First-principles data

1. orthorhombic Hf0.5Zr0.5O2(100) on amorphous SiO2, Hf atom (bonded to 5 O at 1.94 to 2.16 Å; 2.3 Å from the defect's centre; 1.0 Å into the orthorhombic Hf0.5Zr0.5O2 from the interface) at an O vacancy (charge +2; 0.6 Å into the amorphous SiO2 from the interface) in a stack: HSE06 ΔSCF (remark: atoms' shifts narrowly missed their lab check; one small model of the interface; the alloy is an ordered stand-in; includes a wider rearrangement of the stack; atoms move off their sites; the frozen core made Hf's shifts 21% too large in test molecules) XPS binding-energy shift of Hf 4f from the same atom's defect-free value 0.10 eV
2. HfO2/SiO2 on Si(001), Hf atom (bonded to 6 O at 2.06 to 2.30 Å and 1 Hf at 3.82 Å; 2.0 Å from the defect's centre; 2.2 Å into the amorphous HfO2 from the SiO2/HfO2 interface nearest the channel's upper face) at an O vacancy (charge 0; 1.1 Å into the amorphous HfO2 from the SiO2/HfO2 interface nearest the channel's upper face) in a stack: PBEsol ΔSCF on HSE06 geometries (remark: atoms' shifts narrowly missed their lab check; one small model of the interface; a final state kept from drawing electrons into an empty level; the frozen core made Hf's shifts 21% too large in test molecules) Hf 4f chemical shift from the average binding energy in the bulk-like region of the amorphous HfO2 in the absence of the defect -0.58 eV, initial-state (IS) core-level shift ΔE_IS of Hf 4f, with the mean binding energy inside the defect-free amorphous HfO2 taken as zero -0.22 eV, final-state shift ΔE_FS(Hf 4f) vs. the mean line inside a-HfO2 without the defect -0.36 eV
3. a-HfO2 on monolayer WSe2, Hf atom (bonded to 6 O at 2.01 to 2.18 Å; 2.2 Å from the defect's centre; 6.0 Å into the amorphous HfO2 from the interface) at an O vacancy (charge +2; 6.4 Å into the amorphous HfO2 from the interface) in a stack: PBEsol ΔSCF on HSE06+D3(BJ) geometries (remark: atoms' shifts narrowly missed their lab check; one small model of the interface; includes a wider rearrangement of the stack; an unsure alignment; atoms move off their sites; the defect has rebonded away from its first site; the frozen core made Hf's shifts 21% too large in test molecules) Hf 4f chemical shift from the average binding energy in the bulk-like region of the amorphous HfO2 in the absence of the defect 0.16 eV, initial-state (IS) core-level shift ΔE_IS of Hf 4f, with the mean binding energy inside the defect-free amorphous HfO2 taken as zero 0.15 eV, final-state shift ΔE_FS(Hf 4f) vs. the mean line inside a-HfO2 without the defect 0.01 eV
4. monoclinic HfO2(001) on amorphous SiO2, Hf atom (bonded to 6 O at 2.04 to 2.37 Å; 2.1 Å from the defect's centre; 1.5 Å into the monoclinic HfO2 from the interface) at an O vacancy (charge -2; 3.4 Å into the monoclinic HfO2 from the interface) in a stack: PBEsol ΔSCF on HSE06 geometries (remark: atoms' shifts narrowly missed their lab check; one small model of the interface; the frozen core made Hf's shifts 21% too large in test molecules) Hf 4f core-level shift relative to the mean binding energy inside the defect-free monoclinic HfO2 -1.77 eV, initial-state binding-energy shift ΔE_init of Hf 4f w.r.t. the interior average of pristine monoclinic-phase HfO2 -1.09 eV, final-state binding-energy shift ΔE_final of Hf 4f w.r.t. the interior average of pristine monoclinic-phase HfO2 -0.68 eV
5. a-HfO2 on monolayer WS2, Hf atom (bonded to 5 O at 1.97 to 2.11 Å; 3.2 Å from the defect's centre; 2.1 Å into the amorphous HfO2 from the interface) at an O dangling bond (backed by one Hf) (charge +1; 2.5 Å into the amorphous HfO2 from the interface) in a stack: HSE06 ΔSCF on HSE06+D3(BJ) geometries (remark: atoms' shifts narrowly missed their lab check; one small model of the interface; atoms move off their sites; the frozen core made Hf's shifts 21% too large in test molecules) Hf 4f chemical shift from the average binding energy in the bulk-like region of the amorphous HfO2 in the absence of the defect -0.12 eV
6. monoclinic-phase HfO2(010) between two Pt(111) electrodes, Hf atom (bonded to 6 O at 1.98 to 2.69 Å and 1 F at 2.13 Å; bonded to the added F; 3.0 Å into the monoclinic HfO2(010) from the electrode's outer plane) at interstitial F (1.9 Å into the monoclinic HfO2(010) from the electrode's outer plane) in a stack: r²SCAN ΔSCF (remark: atoms' shifts narrowly missed their lab check; one small model of the interface; the shift's zero is unsure by a few tenths of an eV; the frozen core made Hf's shifts 21% too large in test molecules) Hf 4f core-level binding-energy shift ΔE_B from the mean peak position 3 to 5.5 Å from the metal in monoclinic HfO2(010) with the defect absent -0.18 eV
7. HfO2 on Si(001), Hf atom (bonded to 7 O at 2.06 to 2.23 Å; bonded to the added O; 2.3 Å into the amorphous HfO2 from the interface) at a Si dangling bond (backed by three Si) with added O (charge -1; 0.1 Å into the amorphous HfO2 from the interface) in a stack: PBEsol ΔSCF on HSE06 geometries (remark: atoms' shifts narrowly missed their lab check; one small model of the interface; the frozen core made Hf's shifts 21% too large in test molecules) XPS binding-energy shift of Hf 4f from the same atom's defect-free value -0.25 eV, initial-state contribution to the Hf 4f core-level shift relative to the same atom without the defect -0.11 eV, screening part of the defect-induced Hf 4f core-level shift (same atom, with vs. without the defect) -0.14 eV
8. orthorhombic Hf0.5Zr0.5O2 capacitor with TiN(111) electrodes and an excess of 5.6 oxygen atoms per nm², Hf atom (bonded to 1 N at 2.01 Å and 6 O at 2.10 to 2.38 Å; bonded to the added N; 2.9 Å into the orthorhombic Hf0.5Zr0.5O2 from the electrode's outer plane that the polarization points towards) at N on O's site (4.0 Å into the orthorhombic Hf0.5Zr0.5O2 from the electrode's outer plane that the polarization points towards) in a stack: r²SCAN ΔSCF (remark: atoms' shifts narrowly missed their lab check; one small model of the interface; the oxide has a head-to-head domain wall; without the defect, a final state screened by an electron from the metal, up to 1 eV under the poorly screened one; a final state screened by an electron from the metal, up to 1 eV under the poorly screened one; the frozen core made Hf's shifts 21% too large in test molecules) XPS binding-energy shift of Hf 4f from the same atom's defect-free value -0.12 eV
9. non-crystalline HfO2 layer over a non-crystalline InGaZnO4 underlayer, Hf atom (bonded to 6 O at 2.02 to 2.35 Å; bonded to the added O; 0.5 Å into the amorphous HfO2 from the interface) at interstitial O (charge 0; 0.5 Å into the amorphous HfO2 from the interface) in a stack: PBEsol ΔSCF on HSE06 geometries (remark: atoms' shifts narrowly missed their lab check; one small model of the interface; the frozen core made Hf's shifts 21% too large in test molecules) Hf 4f chemical shift from the average binding energy in the bulk-like region of the amorphous HfO2 in the absence of the defect 0.36 eV, initial-state (IS) core-level shift ΔE_IS of Hf 4f, with the mean binding energy inside the defect-free amorphous HfO2 taken as zero 0.36 eV, final-state shift ΔE_FS(Hf 4f) vs. the mean line inside a-HfO2 without the defect 0.00 eV